Calculated properties

## reaction Mo(CH2CHCH2)Cp(CO)2* → Mo(CH2CHCH2)(CO)2* + (Cp)* on Mo(321) precovered with 1.8 CH2CHCH2 per nm², 1.67 nm² cell
RPBE//rev-vdW-DF2 results
remark: the layer rearranges into a higher form than its reference, and a lower one may exist; the search may have missed a lower arrangement of the layer
transition-state energy referenced to the vapour-phase reactant: -0.56 eV
ΔΔE_TS (covered − clean, each vs. gas phase): 1.36 eV

## GaSb (F-43m), C_Sb substitutional defect at a 30° Shockley partial with Sb core, Burgers vector 1/6⟨112⟩, line along ⟨110⟩, glide plane (111), core structure: glide set, with its core atoms paired along the line, one defect per 17.3 Å of line
DFT (r2SCAN) results
remark: this method missed its lab check in Si; includes the potential of a charged line, which depends on the cell
defect–dislocation binding energy at E_F = E_V + 0.09 eV, positive for attraction: 0.62 eV
defect–dislocation binding energy at E_F = E_V + 0.36 eV, positive for attraction: 0.62 eV

## the reaction CH3CH(CH3)OH* → CH3CH(CH3)O* + H* on Ru(0001) precovered with 1.9 chd per nm², 1.59 nm² cell, chd: 1,3-cyclohexadiene
harmonic transition-state theory on rev-vdW-DF2 results
remark: this method missed its lab check on clean surfaces' barriers; any barrier to entering the layer is left out; may be too fast, as any rise to the separated fragments isn't counted
log10 of the reactive sticking probability at 300 °C, assuming no blocking by the layer: -0.2

## uncoated rutile-phase SnO2(110), ordered monolayer of the amine C8H19N (R-NH2 → RNH2*, R = octyl), 2.33 molecules per nm², 1 per cell
rev-vdW-DF2 results
remark: this kind of calculation missed its lab check; sensitive to the slab's thickness; such tilts were far too large
inclination of the molecular tails to the surface normal: 68 degrees